Computed values

PBEsol run on S2 W1, nanosheet finished: VBM depth below vacuum = 5.7 eV
AM05 run on SnSe2, sheet finished: VBM depth below vacuum = 5.9 eV
HSE06@PBE run on Cd3 Cl18 Pb2 Si1, nanosheet finished: VBM depth below vacuum = 8.7 eV
PBEsol run on ordered GeS₀.₅Se₀.₅, nanosheet, uniaxial ε = +4% along the shortest lattice translation finished: VBM depth below vacuum = 4.5 eV
PBEsol run on O4 Sn3 Zn1, nanosheet (remark: doubtful) finished: VBM depth below vacuum = 5.4 eV
PBEsol run on As2 Se3, nanosheet, uniaxial ε = -0.8% along the shortest lattice translation finished: VBM depth below vacuum = 5.2 eV
MS2 run on Bi2 Se1 Te2, nanosheet, both in-plane lattice constants changed by +3% (remark: doubtful) finished: VBM depth below vacuum = 6.2 eV
LDA run on BiSbTe3, sheet finished: VBM depth below vacuum = 5.3 eV
revPBE+D3(BJ) run on InSbSTe2, sheet (remark: doubtful) finished: VBM depth below vacuum = 4.4 eV
PBE run on CAsH6F, sheet (remark: doubtful) finished: VBM depth below vacuum = 6.6 eV
SCAN run on Bi2 Mn1 Te4, nanosheet finished: VBM depth below vacuum = 4.8 eV
r2SCAN run on ordered As₂S₀.₅Se₂.₅, nanosheet finished: VBM depth below vacuum = 5.4 eV
HSE06@PBE run on ordered W₀.₅Mo₀.₅S₂, nanosheet, uniaxially strained in-plane by +1.5%, normal to a shortest lattice vector finished: VBM depth below vacuum = 6.0 eV
revPBE run on P, sheet, -0.8% biaxial strain in its plane finished: VBM depth below vacuum = 5.0 eV
LDA run on Sb2 Te3, nanosheet finished: VBM depth below vacuum = 5.0 eV
PBE run on Br1 I1 Nb1 O1, nanosheet, both in-plane lattice constants changed by -1.5% finished: VBM depth below vacuum = 5.3 eV
LDA run on As1 Ge1 Se1, nanosheet finished: VBM depth below vacuum = 5.9 eV
r2SCAN+D3(BJ) run on S1 Sb2 Te2, nanosheet (remark: doubtful) finished: VBM depth below vacuum = 4.9 eV
HSE06 run on MoTe2, sheet finished: VBM depth below vacuum = 5.2 eV
PBE run on Cl2 Ni1, nanosheet, in the ZnCl₂ lattice finished: VBM depth below vacuum = 6.9 eV
SCAN run on Ge1 Sb2 Se4, nanosheet (remark: doubtful) finished: VBM depth below vacuum = 5.0 eV
HSE06@PBE run on SnSSe, sheet, +1.5% uniaxial strain in its plane, at right angles to a shortest lattice vector (remark: doubtful) finished: VBM depth below vacuum = 6.9 eV
PBE0@PBE run on Bi1 I1 O1, nanosheet, uniaxially strained by +3% along a shortest lattice vector, transverse dimensions unchanged finished: VBM depth below vacuum = 7.2 eV
PBE+D2 run on Ge1 S4 Sb2, nanosheet (remark: doubtful) finished: VBM depth below vacuum = 6.0 eV